Simulation summary

## triclinic Sr₄ZrN₄ (P1̄)
r²SCAN results
magnetic moment: 0.00 μB/atom

## trigonal LuGa₈V₇O₂₄ (P3̄m1)
r2SCAN+U results
remark: the magnetic order is undecided
magnetic moment: 0.35 μB/atom

## Ba3Zn5In2O11 (F-43m)
an optimally tuned hybrid (PBE-based, with a spin-orbit correction) results
calculated excess of the least direct gap over the band gap, by the optimally tuned hybrid: 0.00 eV

## monoclinic Cu₃Sn₄ (C2/m), (401̄) facet
r²SCAN results
surface energy: 0.57 J/m2

## NaAl(SO4)2 (C2/m)
r²SCAN results
volume: 11.5 Å³/atom

## orthorhombic Mg₂CdS₃ (Cmc2₁)
HSE results
calculated least direct gap: 3.70 eV
calculated band gap with spin-orbit coupling: 3.67 eV

## MgHg2ZnTe4 (I-42m)
r2SCAN+rVV10 results
formation energy: -0.46 eV/atom

## orthorhombic Nb₁₅AgB₁₆ (Cmm2)
r²SCAN results
shear modulus: 187 GPa
Young's modulus: 452 GPa

## orthorhombic Ce₃Rh₄Si₄ (Immm)
r²SCAN results
formation energy: -1.07 eV/atom

## orthorhombic Ca₃Pd₂Ga₉ (Immm), (130) facet
r2SCAN+rVV10 results
surface energy: 1.24 J/m2

## tetragonal BaWO₄, (001) facet
the study of adsorption in HSE06 (starting from r2SCAN's structures) results
adsorption energy of H2O by HSE06: -0.62 eV

## cubic Hf₄BN₃ (Pm3̄m)
GGA-PBEsol results
bulk modulus: 254 GPa